crystal & symmetry & method & formation energy per atom [eV atom⁻¹] \\
\hline
RhTa & P4/nmm, No. 129 & r²SCAN & -0.45 \\
SnKFI$_2$ & P2$_1$/m, No. 11 & rVV10 & -1.73 \\
Co$_2$RuV & P4/mmm, No. 123 & LDA & -0.20 \\
GaNaCs$_2$H$_6$ & Fm-3m, No. 225 & GGA-PBEsol & -0.19 \\